Simulation summary

According to r²SCAN, LaY2Ag in P4/mmm, #123 has an elastic stiffness constant C11 of 74.9 GPa, an elastic stiffness constant C12 of 19.5 GPa, an elastic stiffness constant C13 of 36.1 GPa, an elastic stiffness constant C33 of 58.1 GPa, an elastic stiffness constant C44 of 35.0 GPa and an elastic stiffness constant C66 of 22.6 GPa.